First-principles data

## orthorhombic Mo1 Nb1 Se8 W2 in Pmm2
GFN1-xTB (tight binding) results
incompressibility: 52 GPa